Computed values

With ωB97M-V//PBE0-D3(BJ), we obtain for the gas-phase reaction InI2 → InI + I (remark: not checked against measurements) a ΔH_diss(298 K) of the bond of 88.5 kJ mol⁻¹, a Δ_rG (298 K, 1 bar) of 59 kJ mol⁻¹, a Δ_rG (500 K, 1 bar) of 37 kJ mol⁻¹ and a Δ_rG (700 K, 1 bar) of 15 kJ mol⁻¹.

Calculations on solid C12H27S3Sb (SMILES CC(C)(C)[S][Sb]([S]C(C)(C)C)[S]C(C)(C)C) (molecular crystal, space group P63, 2 formula units per primitive cell, an ordered model of a disordered crystal) with rev-vdW-DF2 yield a mean Sb–S bond distance of 2.475 Å, a shortest intermolecular antimony–sulfur contact distance of 3.83 Å, a smallest intermolecular H–H separation of 2.15 Å and a shortest intermolecular sulfur–hydrogen contact distance of 2.95 Å.

Calculations on an In atom (bonded to 5 O; to 6 O without the defect; 2.42 Å from the defect) at an O vacancy (charge 0; the missing O was bonded to 1 In, 2 Ga and 1 Zn; nearest metals Zn at 1.5 Å, Ga at 1.7 Å, Ga at 2.3 Å, In at 2.4 Å and Ga at 3.7 Å) in low-density amorphous structure of InGaZnO₄ at 5.53 grams per cubic centimetre with HSE06 on r2SCAN geometries (remark: such values missed their lab check, which had only other elements; a learned potential made the glass) yield a nuclear quadrupole interaction constant C_Q(¹¹⁵In) of -256 MHz.

Calculations on Hᵢ in IrO₂ (iridium oxide) in P4₂/mnm, no. 136 (under 1 bar of H2, if no compound forms) with PBEsol on rescaled r2SCAN geometries (remark: not checked against measurements) yield a log10 of the hydrogen solubility (atoms per host atom) at 100 °C of -6.5, a log10 of the hydrogen solubility (atoms per host atom) at 400 °C of -5.2 and a log10 of the hydrogen solubility (atoms per host atom) at 800 °C of -4.6.

Calculations on gaseous SiH2FBr⁻ (doublet, anion of: bromofluorosilane) with ωB97X-D3(BJ) yield a θ(H–Si–H) of 109 degrees.

Calculations on the reaction Ru(EtCp)2 → C14H17Ru* + H* (by C-H scission, on the surface's metal atoms; Ru(EtCp)2 = bis(ethylcyclopentadienyl)ruthenium) at a full inhibitor layer of hexanethiol (bound by HexSH → C6H13S* + ½ H2; 5.6 per nm²) on bare TiN(100) (1.78 nm² cell) with rev-vdW-DF2//r2SCAN+rVV10 (remark: not checked against measurements; from a constrained structure, not a true saddle) yield a ΔE_TS (vs. separated reactants) of 6.82 eV and an inhibitor-induced shift in transition-state energy (inhibited minus uninhibited surface, each at its best site) of 6.33 eV.

With r²SCAN, we obtain for β-Ga₂O₃ (space group C2/m) doped with 9.5×10²⁰ cm⁻³ Ti substituting for 2.5% of the Ga (periodic array of neutral dopants, site beside 6 O, at the undoped r2SCAN lattice, no spin-orbit coupling) (remark: not checked against measurements; dopant states pin the Fermi level, so the carrier count is an estimate) an energy shift of the top of the valence band on doping, with the cores of the host atoms lined up of -0.014 eV, a retained spectral weight at the valence band maximum (VBM) of 99 %, a percentage contribution of titanium to the valence band maximum (VBM) of 0.1 %, a valence band edge spin splitting (minority minus majority) of -0.001 eV, a CBM energy of the doped crystal relative to the pristine CBM, after alignment at the host cores of 0.074 eV and a CBM spectral weight of 97 %.

With B2GP-PLYP-D3(BJ)//ωB97X-D3(BJ), we obtain for the reaction CHClBr₂(g) + e⁻ → CClBr₂⁺(g) + H⁻(g) + e⁻ (remark: not checked against measurements) a thermochemical threshold at 0 K of 11.19 eV.

With harmonic transition-state theory on optB88-vdW//rev-vdW-DF2, we obtain for MoO₂Br₂* dissociation to MoOBr₂* + O* on CH₃/Mo(110) with 7.1 CH₃ species/nm² (1.12 nm² cell) (remark: the same calculation in rev-vdW-DF2 missed its lab check on clean surfaces' barriers; may be too fast, as any rise to the separated fragments isn't counted) a log10(k_1/s⁻¹), forward step, T = 200 °C of 3.0, a log10(k_1/s⁻¹), forward step, T = 300 °C of 4.7, a log10(k_1/s⁻¹), forward step, T = 400 °C of 5.9 and a log10 of the reactive sticking coefficient at 300 °C, neglecting site blocking by the layer of 0.0.

Calculations on the reaction Ru(C6H6)(chd)* → Ru(cyclo[CCHCHCHCHCH])(chd)* + H* on Al-terminated RuAl(100) (chd: 1,3-cyclohexadiene) with rev-vdW-DF2 (remark: this method missed its lab check; the barrier may be too low, as DFT didn't follow the whole path) yield a barrier height from the adsorbed reactant to the transition state of 0.66 eV and a TS energy vs. gas-phase reactant of 0.03 eV.

With scalar-relativistic r2SCAN, we obtain for an isolated pair of neutral C and Bi atoms (lowest electronic state found, the interaction energy over the bare nuclei's repulsion) (remark: not checked against measurements) a screening function χ at an internuclear separation of 0.2 Å of 0.220, a screening function χ at an internuclear separation of 0.25 Å of 0.172, a screening function χ at an internuclear separation of 0.3 Å of 0.135, a screening function χ at an internuclear separation of 0.35 Å of 0.107, a screening function χ at an internuclear separation of 0.4 Å of 0.0862 and a screening function χ at an internuclear separation of 0.45 Å of 0.0704.

Calculations on Hf_Ge in rutile germanium dioxide (neutral, 1e20 defects/cm³) with HSE06 (partly with r2SCAN force constants) + T-matrix and Boltzmann transport (remark: the same calculation in r2SCAN missed its lab check) yield a mean phonon-defect scattering rate τ⁻¹ at 1.5 THz from the mass perturbation V_M alone of 0.41 ns⁻¹, a mean phonon-defect scattering rate τ⁻¹ at 2 THz from the mass perturbation V_M alone of 1.6 ns⁻¹, a mean phonon-defect scattering rate τ⁻¹ at 3 THz from the mass perturbation V_M alone of 20 ns⁻¹, a mean phonon-defect scattering rate τ⁻¹ at 4 THz from the mass perturbation V_M alone of 130 ns⁻¹, a mean phonon-defect scattering rate τ⁻¹ at 6 THz from the mass perturbation V_M alone of 45 ns⁻¹ and a mean phonon-defect scattering rate τ⁻¹ at 8 THz from the mass perturbation V_M alone of 30 ns⁻¹.

With r²SCAN, we obtain for copper on a zinc site at a coherent twin boundary (CTB) on (111) in ZnTe (zinc telluride) in F4̄3m, no. 216 (a rotation twin, charge -1) (remark: not checked against measurements) a dopant segregation energy at the site closest to the fault plane, taken from the side of the polar fault with the lower dopant energy, negative values meaning segregation is favored of 0.019 eV and a minimum segregation energy over sites near the planar fault, for the side of the polar fault on which the defect has the lower energy, negative if bound to the fault of 0.009 eV.

With r2SCAN+rVV10, we obtain for the reaction O-[C3H9Si]* + Hf(NMe2)4 → O-Hf(NMe2)3* + [C3H9Si]NMe2 (Hf(NMe2)4 = tetrakis(dimethylamido)hafnium) at a full inhibitor layer of (dimethylamino)trimethylsilane (bound by SiMe3(NMe2) + H* → SiC3H9* + C2H7N; 2.7 per nm²) on a-Al₂O₃ (7.2 OH/nm²) (1.11 nm² cell) (remark: not checked against measurements; one patch of a glass that a learned potential made; the slab has a lower form) a final-state energy with products adsorbed, relative to reactants at infinite separation of 0.06 eV and a ΔE, separated reactants → separated products of -0.21 eV.

With harmonic transition-state theory on RPBE//rev-vdW-DF2, we obtain for CCCCC* dissociation into CCCC* and C* on the Si-terminated TaSi₂(101̄2) surface (remark: the surface itself rearranges) a log10(k_1/s⁻¹), forward step, T = 200 °C of -1.8, a log10(k_1/s⁻¹), forward step, T = 300 °C of 0.8, a log10(k_1/s⁻¹), forward step, T = 400 °C of 2.6 and a log10(k_rev/s⁻¹) at 300 °C, per site at unit coverages of -1.5.

With r2SCAN+rVV10//rev-vdW-DF2, we obtain for SiH₃CH₃* → SiH₂CH₃* + H* on the Si-terminated CoSi₂(111) surface (remark: the same calculation in rev-vdW-DF2 missed its lab check) a barrier height from the adsorbed reactant to the transition state of 0.24 eV and a TS energy vs. gas-phase reactant of -0.04 eV.

With ωB97M-V//ωB97X-D3(BJ), we obtain for the gas-phase dissociation Mo(EtCp)(CO)2⁺ (rearranged) → Mo(EtCp)(CO) + CO⁺ (remark: not checked against measurements; a ground state's spin is unsure) a dissociation energy (T = 0 K) of 9.60 eV.

With optB88-vdW//rev-vdW-DF2, we obtain for the Ni(CO)₄* fragmentation step giving Ni(CO)₃* + CO* on a NiAl(110) slab with an Al/Ni mixed termination (remark: the same calculation in rev-vdW-DF2 missed its lab check) a barrier height from the adsorbed reactant to the transition state of 0.21 eV and a TS energy vs. gas-phase reactant of -0.36 eV.

With r²SCAN, we obtain for Er_Al in ordered In₀.₁₂₅Al₀.₈₇₅N in Cm, no. 8 (an ordered alloy, on the 2a site with 4 N neighbours at a mean 1.91 Å) an Er–N nearest-neighbour bond length for charge +1 of 2.15 Å and an Er displacement from the ideal lattice site, charge state +1 of 0.08 Å.

With r2SCAN ΔSCF, we obtain for an Al atom (bonded to 5 O at 1.82 to 2.02 Å; 4.6 Å into the amorphous Al2O3 from the electrode's outer plane) in a stack of W(110)/a-Al₂O₃/W(110) stack with 6.2 extra O atoms per nm² (remark: atoms' shifts narrowly missed their lab check; one small model of the interface; the stack has a lower, rebuilt form; the shift's zero is unsure by a few tenths of an eV; the frozen core made Al's shifts 12% off in test molecules) a ΔBE(Al 2p) vs. the mean in amorphous Al₂O₃ at 3–5.5 Å from the metal of 0.56 eV.

Calculations on Cu_Ta in B-tantalum pentoxide with DD-RSH-CAM (remark: less sure for a partly filled d or f shell; a charge may not be stable; this method missed its lab check) yield a charge-state transition level (2+/3+) referenced to the VBM of 1.37 eV and a charge-state transition level (2+/3+) under the CBM of 4.29 eV.

With ωB97M-V/C-PCM//B3LYP-D4, we obtain for the wet-etch step in which HF in water breaks the Si-Ge bond of the SiGe cluster model SiHF₂-GeH₃ (3 further explicit waters, etchant at 1 mol/L, associative path) (remark: this method missed its lab check) a ΔG(separated reactants → reactant complex) at 25 °C of 31.2 kJ mol⁻¹, a relative Gibbs energy of intermediate 1 (adduct, 25 °C, separated reactants = 0) of 30.0 kJ mol⁻¹, a free energy of the second transition state (Si–Ge bond breaking) relative to the isolated reactants at 25 °C of 75.8 kJ mol⁻¹, a relative free energy of the bond-cleaved second intermediate bearing a new group on its center (25 °C, sum of isolated reactants set to zero) of 50.8 kJ mol⁻¹, a G(TS3, 2 H transfers) − ΣG(isolated reactants) at 25 °C of 61.3 kJ mol⁻¹ and a free energy of the product complex with respect to the isolated reactants at 25 °C of -70.5 kJ mol⁻¹.

With HSE06 (partly with r2SCAN force constants) + T-matrix and Boltzmann transport, we obtain for H on As's site in cubic BAs in F-43m (charge -1, 1 unpaired electron, H relaxed off the site, no free-carrier scattering, 1e20 defects/cm³, 300 K, relaxation-time approximation) (remark: the same calculation in r2SCAN missed its lab check on dopants that give free carriers; leaves out scattering by the defect's spin or reorientation) a phonon frequency at 50% thermal conductivity accumulation of 1.9 THz and a phonon mean-free-path threshold below which 50% of heat conduction occurs of 550 nm.

With HSE06, we obtain for O-site N complexed with added H near the boundary between amorphous Al₂O₃ and the (001) face of bixbyite In₂O₃ (0.1 Å into the bixbyite In2O3 from interface 1) (remark: one site in one model; the passivant doesn't stay bonded at the defect; this method missed its lab check) a Fermi contact coupling of 17O at the atom carrying the most spin, charge state +3 of -53.0 MHz.

Calculations on the nitrogen recoil atom in AlN (aluminum nitride) in P6₃mc, no. 186 (wurtzite structure, bonded to 4 Al, 192-atom cell at 0 K, kicked about 3° off the line of one of its bonds, away from that neighbour, 68° from pointing at a bonded neighbour, 106° from the c axis, on a line that passes 1.4 Å from the N atom 4.1 Å ahead, one trajectory after a recoil of 22.6 eV) with r2SCAN molecular dynamics yield an elapsed time t at peak PE of 86.1 fs, a distance of the primary knock-on atom (PKA) from its initial position when the potential energy is highest of 4.96 Å, a minimum Al–Al pair separation r_min attained in the simulation box of 2.74 Å, a closest approach between any aluminum atom and any nitrogen atom in the cell of 1.57 Å and a minimum N–N pair separation r_min attained in the simulation box of 1.31 Å.

Calculations on gaseous MoI with PBE0-D3(BJ) yield a dipole moment of 4.84 D, an E_HOMO of -6.05 eV, a calculated HOMO-LUMO separation of 3.24 eV, an E_ZPE of 1.3 kJ mol⁻¹, an entropy at 298 K and standard pressure of 278 J/(mol K) and a harmonic frequency of the strongest IR band of 214 cm^-1.

With r2SCAN-D4/SMD//B3LYP-D4, we obtain for the aqueous cleavage of the Sb-O bond of Sb(OH)2-OSb(OH)2 (a cluster model of the native oxide of a III-V compound of Sb) by HF (3 further explicit waters, etchant at 1 mol/L, associative path) (remark: this method missed its lab check) an effective activation Gibbs energy at 25 °C (maximum rise above the lowest preceding minimum, reactants and off-path minima included) of 29.3 kJ mol⁻¹ and a common logarithm of the transition-state theory (TST) rate per bond per second in 1 molar etchant at 25 °C of 7.7.

Calculations on W on Si's site in Si2ON2 in Cmc21 with r²SCAN (remark: this charge state isn't settled) yield a W–O nearest-neighbour bond length for charge -2 of 1.75 Å, a W displacement from the ideal lattice site, charge state -2 of 0.77 Å, a W–O nearest-neighbour bond length for charge -3 of 1.95 Å and a W displacement from the ideal lattice site, charge state -3 of 0.74 Å.

Calculations on the reaction Si-O + H2O → Si-OH + H-O of one molecule with one Si-O bond in Hf₂Si₂O₅N₂ in non-crystalline form (lowest found in a search over such bonds) with r2SCAN+rVV10 (remark: this method missed its lab check on reaction energies; a learned potential made the glass; the search is unsure in glasses with a metal; includes a lasting rearrangement of the glass) yield an energy change on reaction, starting from the free gas and the gas-free glass (negative when favoured) of -1.12 eV.

Calculations on the aqueous half-reaction [CeCl(H2O)7]³⁺ + e⁻ ⇌ [CeCl(H2O)7]²⁺ with ωB97M-V/C-PCM//B3LYP-D4 with no outer waters and a literature proton hydration energy (remark: the same calculation in ωB97M-V/SMD missed its lab check) yield a standard half-cell reduction potential versus SHE of 3.26 V.

With r2SCAN molecular dynamics, we obtain for one impact of a neutral 6.8 eV Xe atom on bare Pt(111) (incident at 30° from the normal, on a line that passes 0.68 Å from Pt at the top and 1.95 Å from Pt at the top, slab at 0 K, depths below the host's highest atom, negative above it) (remark: one trajectory, not a mean) a projectile depth position (t = 1.3 fs) of -4.28 Å, a projectile depth position (t = 24 fs) of -3.65 Å, a projectile depth position (t = 44.4 fs) of -3.08 Å, a projectile depth position (t = 65 fs) of -2.52 Å, a projectile depth position (t = 87.3 fs) of -1.99 Å and a projectile depth position (t = 98 fs) of -1.84 Å.

Calculations on gaseous Ge(SiH3)4 (name: tetrakis(silyl)germane) with CCSD(T)//ωB97X-D3(BJ) (remark: not checked against measurements) yield an adiabatic ionisation energy of 8.77 eV, an adiabatic electron affinity EA_ad of 0.18 eV and a vertical electron detachment energy of the anion of 1.50 eV.